Calculated properties

* reaction cyclo[CH(Si)CHCHCHCH]* → (Cp)* + Si* on Si-terminated tetragonal MoSi2(112): harmonic transition-state theory on RPBE//rev-vdW-DF2 log₁₀ of the forward rate constant kf (s⁻¹) at 200 °C 11.4, log₁₀ of the forward rate constant kf (s⁻¹) at 300 °C 11.9, log₁₀ of the forward rate constant kf (s⁻¹) at 400 °C 12.3
* bond scission of adsorbed WO(OH) that gives WO2* and H* on tungsten (110): harmonic transition-state theory on RPBE//rev-vdW-DF2 log₁₀ of the forward rate constant kf (s⁻¹) at 200 °C 7.3, log₁₀ of the forward rate constant kf (s⁻¹) at 300 °C 8.3, log₁₀ of the forward rate constant kf (s⁻¹) at 400 °C 9.1, 300 °C reverse rate constant per site at unit coverages, log10(k/s⁻¹) 1.3